Simulation summary

* chalcopyrite ZnSiAs2 (I-42d), (110) surface: r²SCAN+rVV10 ionization energy 5.38 eV
* ullmannite-type IrSbSe: r2SCAN volume 20.1 Å^3/atom
* Cd2SiS4 (I-42m), neutral S vacancy: HSE06 M_tot(with vacancy) − M_tot(pristine) 0.00 μ_B
* monoclinic Ra₃Nb₄O₁₃ (C2/c, #15): HSE06 calculated electronic band gap 5.54 eV
* monoclinic CdGa₄Sb₄Se (Cm, #8): G0W0 from r²SCAN calculated fundamental band gap from G₀W₀ 0.80 eV
* monoclinic Mg₂HgSe₃ (Cc, #9), lithium substituting for mercury (LiHg): the study of a defect (r²SCAN+rVV10, along one configuration coordinate) full width at half-maximum (FWHM) of the defect-related PL band at 300 K 0.48 eV, total Huang-Rhys (HR) factor of the defect centre 29.4
* monoclinic Fe₃PtSb₈ (P2/m, #10): r2SCAN calculated electronic band gap 0.00 eV
* orthorhombic NiPdTe (Pnma, #62), (210) face: r2SCAN (remark: on (210), next to Ni and Pd) H₂S dissociated-state energy with the fragments next to each other (r2SCAN meta-GGA) -0.34 eV